Calculated properties

GGA-PBEsol gives Rh2Pt [I4/mmm] a calculated energy gap of 0.00 eV.
HSE predicts that the (100) face of tetragonal B3N2As [I-4m2] (film thickness 8.5 Å) (remark: doubtful: the run may have ended in a false, metastable or unconverged electronic or spin state) has a calculated energy gap of 0.00 eV.